First-principles data

ordered Zr0.25Ti0.75O2 (P-4m2, no. 115) | DFT (r2SCAN) | average volume per atom 12.2 Å3/atom
full-Heusler Ru2MnSi, under biaxial strain of +1.5% in the (001) plane | PET-OMat-S (machine-learned potential) | average volume per atom 13.1 Å3/atom